formula & symmetry & system & functional & remark & result \\
\hline
w-BN & P63mc & +1.5% shear strain between [11-20] and [1-100] & PET-OMat-S (machine-learned potential) & - & energy relative to the unstrained cell 1.557 meV/atom; shear stress 5.660 GPa \\
Ag$_5$MgSr & I$\bar{4}$m2, No. 119 & -1.5% uniaxial strain along [001] & PET-OMAD-S (machine-learned potential) & - & energy relative to the unstrained cell 1.512 meV/atom; uniaxial stress, positive in tension -1.609 GPa \\
Al$_2$ScN$_3$ & P$\bar{6}$m2, No. 187 & -0.75% uniaxial strain along [1-100] & PBEsol & - & energy relative to the unstrained cell 0.313 meV/atom; uniaxial stress, positive in tension -1.147 GPa \\
beta-HgCu$_2$I$_4$ & - & +3% uniaxial strain along [001] & LDA & - & energy relative to the unstrained cell 1.465 meV/atom; uniaxial stress, positive in tension 0.503 GPa \\
Na$_2$GeN$_2$ & I4/mmm, No. 139 & +0.75% biaxial strain in the (100) plane & CHGNet 0.3.0 (machine-learned potential) & - & energy relative to the unstrained cell 0.435 meV/atom; mean in-plane stress, positive in tension 0.612 GPa \\
Al$_2$CO & R$\bar{3}$m, No. 166 & +0.75% biaxial strain in the (10-10) plane & PBEsol & - & energy relative to the unstrained cell 1.391 meV/atom; mean in-plane stress, positive in tension 3.121 GPa \\
SnSi$_2$ & I4$_1$/amd, No. 141 & -1.5% biaxial strain in the (001) plane & r2SCAN & - & energy relative to the unstrained cell 4.672 meV/atom; mean in-plane stress, positive in tension -2.076 GPa \\
cristobalite-type BAsO$_4$ & I$\bar{4}$, No. 82 & +2.4% biaxial strain in the (110) plane & PBEsol+D3(BJ) & - & energy relative to the unstrained cell 4.696 meV/atom; mean in-plane stress, positive in tension 2.917 GPa \\
MoZn$_3$N$_4$ & Pmn2$_1$, No. 31 & -3% biaxial strain in the (001) plane, other dimensions held & PBEsol & doubtful: two programs disagree under PBEsol & energy relative to the unstrained cell 26.24 meV/atom \\
ordered Ge$_{0.75}$Si$_{0.25}$ & R3m, No. 160 & +2% biaxial strain in the (0001) plane, other dimensions held & LDA & - & energy relative to the unstrained cell 10.10 meV/atom; mean in-plane stress, positive in tension 3.506 GPa \\
InGaBAlP$_4$ & Pm, No. 6 & -3.6% uniaxial strain along [001] & MACE-MPA-0 (machine-learned potential) & - & energy relative to the unstrained cell 9.280 meV/atom; uniaxial stress, positive in tension -4.049 GPa \\
SiGe9 & I-4m2 & +1.6% uniaxial strain along [110], other dimensions held & PET-OMAD-S (machine-learned potential) & - & energy relative to the unstrained cell 1.912 meV/atom; uniaxial stress, positive in tension 1.687 GPa \\